Computed values

When Y2Fe3Si (P63/mmc) is calculated with r2SCAN, the net magnetic moment μ is 0.00 μB/atom. When Na2Au2In (P-3m1) is calculated with r2SCAN, the net magnetic moment μ is 0.00 μB/atom. When anti-Th3P4-type Gd4Sb3 is calculated with r2SCAN, the net magnetic moment μ is 4.43 μB/atom. We ran PBE on BeLiNaCl4 (I-4) and found that its net magnetic moment μ is 0.00 μB/atom. We ran PBEsol on CrAlNaF6 (Pc) (remark: the magnetic order is undecided) and found that its net magnetic moment μ is 0.44 μB/atom. When K3NaBe2F8 (P-3m1) is calculated with r2SCAN, the net magnetic moment μ is 0.00 μB/atom. We ran r2SCAN on AlFeSm (Amm2) (remark: 4f moments left out) and found that its net magnetic moment μ is 0.00 μB/atom. We ran r2SCAN on Y4Ca3Te5Br8 (C2/m) and found that its net magnetic moment μ is 0.00 μB/atom. We ran r2SCAN+U on V3MgO4 (P4/mmm) and found that its net magnetic moment μ is 0.00 μB/atom. When Mn2ThSi2 (I4/mmm) is calculated with PBE, the net magnetic moment μ is 0.00 μB/atom. When AuKTe (Pmma) is calculated with rev-vdW-DF2, the net magnetic moment μ is 0.00 μB/atom. We ran r2SCAN on RhSbTe (Pca21) and found that its net magnetic moment μ is 0.00 μB/atom. We ran r2SCAN+rVV10 on CaSrSi (Pnma) and found that its net magnetic moment μ is 0.00 μB/atom. When GaLuO2 (P63mc) is calculated with r2SCAN, the net magnetic moment μ is 0.00 μB/atom. We ran r2SCAN on Cd2LaCsTe4 (P3m1) and found that its net magnetic moment μ is 0.00 μB/atom. When NaLu2HF6 (C2/m) is calculated with HSE06, the net magnetic moment μ is 0.00 μB/atom. When RaS2O7 (C2/c) is calculated with r2SCAN+rVV10, the net magnetic moment μ is 0.00 μB/atom. We ran r2SCAN on CdBaSi (P63/mmc) and found that its net magnetic moment μ is 0.00 μB/atom. We ran PBE on TaRuAs (F-43m) and found that its net magnetic moment μ is 0.00 μB/atom. We ran rev-vdW-DF2 on NaPO2F2 (P-421m) and found that its net magnetic moment μ is 0.00 μB/atom. We ran PBEsol on LaCa3Sb3 (R3c) and found that its net magnetic moment μ is 0.00 μB/atom. When Ir5Lu (F-43m) is calculated with PBE, the net magnetic moment μ is 0.00 μB/atom. When TiZnB2O6 (C2/c) is calculated with r2SCAN, the net magnetic moment μ is 0.00 μB/atom. When SrLiP (P63/mmc) is calculated with PBE, the net magnetic moment μ is 0.00 μB/atom.